Calculated properties

Q: What does ωB97M-V/SMD//B3LYP-D4 give for the first transition state in the aqueous cleavage of the Si-Ge bond of Si(OSiH3)2(GeH3)-GeH3 (a cluster model of SiGe under its native oxide) by F⁻ (3 further explicit waters, etchant at 1 mol/L, associative path; at this point: Si-F forms)?
A: The Si-Ge Wiberg bond order (bond to the leaving group) is 0.91, the intrinsic atomic orbital charge on the central Si is 1.15 e, the intrinsic atomic orbital charge on the leaving Ge is 0.18 e and the Si-F Wiberg bond order (forming bond) is 0.20.

Task: estimate the CCSD(T)//ωB97X-D3(BJ) result for gas-phase SiH2(OH) fragmentation yielding SiH2 and OH (remark: not checked against measurements).
Answer: bond dissociation energy at 0 K 4.22 eV

Task: estimate the TASK result for Ga on In's site near the interface of amorphous HfO2 on amorphous In2O3 (3.1 Å into the amorphous In2O3 from interface 1) (remark: one site in one model; a metastable level in HSE06; the glass itself may hold the carrier; the same calculation in HSE06 missed its lab check).
Answer: transition level above valence band of amorphous In2O3 (+2/+1) 1.08 eV and transition level above valence band of amorphous In2O3 (+1/0) 0.65 eV

Task: estimate the HISS result for a near-interface oxygen vacancy at SiO2/4H-SiC(1-100) (interface 2, depth 0.3 Å into a-SiO2, 2 silicon neighbors) (remark: one site in one model; the same calculation in HSE06 missed its lab check).
Answer: effective correlation energy U (charge +1) -0.21 eV

Q: What does r2SCAN+rVV10//rev-vdW-DF2 give for the splitting of SiH3CH3* into CH3* and SiH3* on the C54-TiSi2(111) surface with silicon as the outermost layer (remark: the same calculation in rev-vdW-DF2 missed its lab check)?
A: The activation barrier from the adsorbed reactant is 0.81 eV and the energy of the transition state relative to the gas-phase reactant is 0.36 eV.

Q: What does r2SCAN-D4//ωB97X-D3(BJ) give for the reaction BCl(NH2)(g) + e⁻ → B(NH2)⁺(g) + Cl⁻(g) + e⁻ (remark: not checked against measurements)?
A: The thermochemical threshold energy at 0 K is 9.21 eV.

Q: What does HSE06 on r2SCAN geometries give for an O atom (bonded to 2 Ga and 1 Zn; 3.53 Å from the defect) at an O vacancy (charge +2; the missing O was bonded to 1 In and 2 Ga; nearest metals In at 2.0 Å, Ga at 2.7 Å, Ga at 3.0 Å, Ga at 3.2 Å and Ga at 3.7 Å) in a-InGaZnO4 (low density, 4.75 g/cc) (remark: such values missed their lab check; a learned potential made the glass; includes a lasting rearrangement of the glass)?
A: The quadrupole coupling C_Q of ¹⁷O is 4.24 MHz.

Q: What does DFT (PBEsol) give for the band of the bend of OH bonded to Si (mixed with the Si-O stretch of OH bonded to Si; motion of the slab's own bonds; the lower in wavenumber of 2 such; one mode per cell) at the reacting site before the step O-H* + SiHCl3 → O-SiHCl2* + HCl on amorphous SiO2 with 4.1 OH per nm² (1.5 nm² cell) (remark: such values missed their lab check in r2SCAN+rVV10; one small patch, and a learned potential made the glass; less sure, as it couples to atoms that were held)?
A: The harmonic wavenumber is 812 cm-1.

Q: What does r2SCAN+rVV10 give for one H2O molecule in methylated silica glass (SiCOH) with three Si atoms for every two methyl groups (simulation cell Si27C18O45H54) (static structure, most stable location in one simulation box, center-to-nearest-atom distance in undisturbed glass: 2.92 Å, shortest contact: H···O 2.07 Å) (remark: the glass is a bond-switching model)?
A: The Bader charge of the molecule is -0.02 e, the longest bond length in the molecule is 0.970 Å, the largest displacement of an atom of the glass is 1.16 Å and the strain energy of the glass is 0.09 eV.

Q: What does r2SCAN+rVV10 give for Si2Cl6 on suspended monolayer hexagonal BN (molecularly adsorbed at 0.74 per nm²) (remark: not checked against measurements)?
A: The adsorption energy (negative if bound) is -0.45 eV.

Task: estimate the DFT (PBEsol) result for Mg-substituted polar orthorhombic ZrO2 with Mg on 3.12% of cation sites and 1.56% of the O sites vacant to compensate it (-2% biaxial strain relative to the polar phase's (111) plane, lowest-energy orientation for this phase, one Zr31MgO63 SQS cell) (remark: not checked against measurements).
Answer: shortest edge of the pseudocubic cell 5.022 Å, middle edge of the pseudocubic cell 5.050 Å and longest edge of the pseudocubic cell 5.204 Å

Task: estimate the optB88-vdW//rev-vdW-DF2 result for the reaction Ir(MeCp)* + O* → Ir(cyclo[C(CH2)CHCHCHCH])* + OH* on Ir(211) (remark: this method puts whole depositions too far uphill).
Answer: reaction energy (each species adsorbed separately) -0.54 eV

Q: What does PBE0-D3(BJ)/SMD//B3LYP-D4 give for the aqueous etch step in which HF cleaves the Si-O bond of SiF2-O in the ring cluster SiF2O(SiH2O) used to model strained SiO2 (3 additional explicit waters, etchant concentration 1 mol/L, associative mechanism, alternative to the lowest-energy path located) (remark: this method missed its lab check; rough, as a constrained structure stands in for a saddle)?
A: The Gibbs energy barrier at 25 °C (largest rise from the reactants or any minimum reached first) is 42.2 kJ/mol.

Q: What does r2SCAN molecular dynamics give for one impact of a neutral 6.8 eV Xe atom on bare (111) face of Pt (incident angle 30° (0° = normal), undeflected path 1.73 Å from one Pt and 1.21 Å from a second, both in the topmost layer, sample at 0 K) (remark: one trajectory, not a mean)?
A: The kinetic energy of the atoms that stay (at the run's end, after 407 fs) is 1.92 eV, the gain in potential energy (at the run's end, after 407 fs) is 1.32 eV and the energy carried off by the damping that stands for the surrounding solid (at the run's end, after 407 fs) is 1.09 eV.

Q: What does RPBE ΔSCF on r2SCAN+rVV10 geometries give for a surface Al atom (bonded to 6 Ni and 2 Al, and to Cl of the adsorbate; 0.2 Å above the adsorbate-free surface's top heavy atom; one of 4 alike) beside intact adsorbed WCl5 on pristine NiAl(110) (θ = 1.08 nm⁻²) (remark: its lab check passed, but had no case like this)?
A: The core-level Al 2p3/2 binding-energy shift (relative to the substrate's own line) is 0.16 eV.

Task: estimate the PBEsol + defect scattering theory result for Mo on Nb's site in Nb [Im-3m].
Answer: residual resistivity in the dilute limit 0.434 μΩ cm per at.%

Task: estimate the PBEsol ΔSCF on r2SCAN+rVV10 geometries result for a C atom (in C2H6N; bonded to 3 H and N; one of 4 alike) of reacted Sn(NMe2)4 (split into C4H12Cl2N2Sn (with Cl2 from the slab, with no bond to the surface) and 2 × C2H6N (on Si)) on (2×1)-reconstructed Si(100) surface with each dimer atom capped by one Cl (θ = 0.85 nm⁻²) (remark: not checked against measurements; other products may be lower).
Answer: core-level C 1s binding-energy shift (relative to C bonded to 3 H and N in gaseous Sn(NMe2)4) -0.72 eV

Task: estimate the BEEF-vdW on rescaled rev-vdW-DF2 geometries result for Sc-terminated ScSi(010) with one Sc atom in the surface plane replaced by P (axes c < a < b, P relaxes off the site) (remark: the same calculation in rev-vdW-DF2 missed its lab check on pure metals; run without spin, though it may be magnetic; metastable, as the impurity lies over 1 eV lower away from the site).
Answer: substitution energy (P taken from gaseous PH3 minus 3/2 H2, Sc returned to solid Sc) 1.55 eV and segregation energy (from the like site 4.8 Å deep, negative if this site is favored) -1.25 eV

Task: estimate the HSE06 hybrid DFT result for Cu on Zn's site next to a vacancy of Zn in wurtzite ZnO [P63mc] (charge 0, spin 3/2, about C1 symmetry, nucleus: Zn with 4 O at 1.94 to 2.01 Å, 4.57 Å from the atom with the most spin) (remark: sensitive to the k-mesh; the isotropic part lacks core polarization).
Answer: isotropic ⁶⁷Zn hyperfine coupling a -6.34 MHz and axial ⁶⁷Zn hyperfine coupling b (A∥ = a + 2b) -0.58 MHz

Q: What does PBEsol ΔSCF on r2SCAN+rVV10 geometries give for a C atom (in C2H2F3O2; bonded to 3 F and C) of reacted CF3COOH (turned into C2H2F3O2 (with H from the slab, on Ru)) on Ru(0001) surface with a monolayer of hydrogen adsorbed at fcc hollow sites (θ = 0.99 nm⁻²) (remark: not checked against measurements; other products may be lower)?
A: The core-level C 1s binding-energy shift (relative to C bonded to 3 F and C in gaseous CF3COOH, after adding the adsorbate-free surface's work function) is -2.12 eV.

Task: estimate the transition-state theory on ωB97M-V//r2SCAN+rVV10 result for the reaction BuCCH → C6H9* + H* (by C-H scission, opening one of the surface's Si-N bonds; BuCCH = 1-hexyne) on amorphous Si3N4 with 4.3 NH2 and 4.3 NH per nm² (1.16 nm² cell, gas at 10 Pa) (remark: r2SCAN+rVV10 missed its lab check on sticking probabilities; its edge-sharing tetrahedra may be unusually reactive; one patch of a glass that a learned potential made; the slab has a lower form).
Answer: Arrhenius activation energy of the reaction from the adsorbed state (250 °C) 1.64 eV, log10 of the rate constant of the reaction from the adsorbed state in s⁻¹ (250 °C) -3.7, log10 of the reverse rate constant in s⁻¹ (250 °C) 0.4 and log10 of the forward rate per site in s⁻¹, ignoring the reverse reaction (250 °C) -9.5

Q: What does CCSD(T)//PBE0-D3(BJ) give for the gas-phase reaction P(OMe)3 + NH3 → P(NH2)(OMe)2 + MeOH (remark: not checked against measurements)?
A: The reaction enthalpy at 298 K is 38.6 kJ/mol.

Task: estimate the r2SCAN meta-GGA result for a Ga atom (neighbours O at 1.83, 1.93, 1.93 and 2.21 Å; H at 1.61 Å; nearest metal Ga at 3.03 Å; 1.61 Å from the defect) at an O vacancy holding one H (charge 0; as H on metal; the missing O was bonded to 1 In and 3 Ga; nearest metals Ga at 2.1 Å, In at 2.1 Å, Ga at 2.3 Å, Ga at 2.4 Å and Ga at 3.3 Å) in amorphous ternary oxide containing indium and gallium in a mole ratio of 1 to 2 (remark: a learned potential made the glass; this form is never the stable one in HSE06).
Answer: net s spin on the atom (in its PAW sphere) 0.038 electrons, net p spin on the atom (in its PAW sphere) 0.040 electrons and net d spin on the atom (in its PAW sphere) 0.004 electrons

Q: What does RPBE//rev-vdW-DF2 give for the Mo(C6H6) adsorbate on Mo(111) (remark: the same calculation in rev-vdW-DF2 missed its lab check)?
A: The formation energy (against Mo(s), CH4(g) and H2(g)) is 5.90 eV.